Compound, Symmetry, Case, Method, Remark, Average bond length change upon relaxation from the ideal cut [%], Maximum internuclear distance across the wire [angstrom]
cobalt, P6_3/mmc, "free-standing [0001] nanowire (d = 1.34 nm), 54 atoms per period", DFT (PBEsol), -, -0.9, 12.1
Re, P63/mmc, "free-standing 0.64 nm diameter [2-1-10] nanowire, 6 atoms per repeat", r2SCAN meta-GGA, -, -2.7, 4.8
TaP, I41md, "free-standing 1.7 nm diameter [100] nanowire, 48 atoms per repeat, as Ta24P24", r2SCAN meta-GGA, "magnetic here, unlike the bulk, perhaps spuriously", -0.5, 16.3
TaSi2, P6222, "free-standing 1.18 nm diameter [2-1-10] nanowire, 36 atoms per repeat, as Ta12Si24", r2SCAN meta-GGA, "partly reconstructed from the ideal cut; magnetic here, unlike the bulk, perhaps spuriously", -0.7, 11.9